Simulation summary

With rev-vdW-DF2, we obtain for tantalum carbide (space group P63/mmc) a density of states N(E) averaged over approximately E_F ± 0.4 eV of 0.388 states/eV per atom.

With optPBE-vdW, we obtain for a substitutional Co impurity at the Al site in fluorite-type platinum dialuminide (1 in 16) a density of states N(E) averaged over approximately E_F ± 0.4 eV of 0.475 states/eV per atom, a spin polarisation in the vicinity of the Fermi level of -13.49 %, a cell spin magnetic moment of 0.762 Bohr magnetons and a maximum local spin moment of 0.981 Bohr magnetons.

Calculations on a neutral Ca vacancy in Ca3Mg2Au3 (space group P-31m) (48-atom cell) with HSE yield a density of states N(E) averaged over approximately E_F ± 0.4 eV of 0.431 states/eV per atom.

Calculations on Sr2Cu4ZnSi3 (space group C222) with BLYP yield a density of states N(E) averaged over approximately E_F ± 0.4 eV of 0.401 states/eV per atom.

With DFT-LDA, we obtain for a neutral Hf vacancy (site 2 of 3) in Sc3Hf5N8 (space group R-3m) (32-atom cell) a density of states N(E) averaged over approximately E_F ± 0.4 eV of 0.204 states/eV per atom.

Calculations on a substitutional Zn impurity at the Cu site in SrNiCuGa (space group R3m) (1 in 8) with HSE12s yield a density of states N(E) averaged over approximately E_F ± 0.4 eV of 0.446 states/eV per atom.

Calculations on TcBr3 (space group Pmmn) with rVV10 yield a density of states N(E) averaged over approximately E_F ± 0.4 eV of 0.961 states/eV per atom.

With HSE, we obtain for a substitutional Pd impurity at the Pt site (next to 6 Pt and 6 Rh) in Rh5Pt7 (space group C2/m) (1 in 21) a density of states N(E) averaged over approximately E_F ± 0.4 eV of 1.135 states/eV per atom.

Calculations on a neutral Sc-on-Cu antisite in ScCu2Al3 (space group P6/mmm) (36-atom cell) with DFT-LDA yield a density of states N(E) averaged over approximately E_F ± 0.4 eV of 0.413 states/eV per atom.

Calculations on a neutral Zr vacancy in ZrGa2Al (space group I-4m2) (36-atom cell) with r²SCAN yield a density of states N(E) averaged over approximately E_F ± 0.4 eV of 0.312 states/eV per atom.

Calculations on neutral interstitial O in Mg2Rh (space group Cmcm) (36-atom cell) with HSE12 yield a density of states N(E) averaged over approximately E_F ± 0.4 eV of 0.214 states/eV per atom.

Calculations on 2H-niobium diselenide with r²SCAN yield a density of states N(E) averaged over approximately E_F ± 0.4 eV of 0.709 states/eV per atom.

With vdW-DF, we obtain for a substitutional Pt impurity at the Ir site in IrCoCu2Al6 (space group P3m1) (1 in 4) a density of states N(E) averaged over approximately E_F ± 0.4 eV of 0.264 states/eV per atom.

With r²SCAN, we obtain for Fe substituting for Al (next to 6 Al, 1 Co, 1 Cu and 3 Rh) in RhCoCu2Al6 (space group P3m1) (1 in 18) a density of states N(E) averaged over approximately E_F ± 0.4 eV of 0.359 states/eV per atom, a spin polarisation in the vicinity of the Fermi level of -7.42 %, a cell spin magnetic moment of 4.317 Bohr magnetons and a maximum local spin moment of 3.354 Bohr magnetons.

With GGA-PBEsol, we obtain for a neutral Ir vacancy in ZrIrCo4 (space group F-43m) (24-atom cell) a density of states N(E) averaged over approximately E_F ± 0.4 eV of 1.306 states/eV per atom, a spin polarisation in the vicinity of the Fermi level of -50.21 %, a cell spin magnetic moment of 22.61 Bohr magnetons and a maximum local spin moment of 1.489 Bohr magnetons.

With r²SCAN, we obtain for Hg substituting for Zn (site 2 of 2) in ZrPd5Zn4 (space group P4/mmm) (1 in 16) a density of states N(E) averaged over approximately E_F ± 0.4 eV of 0.419 states/eV per atom.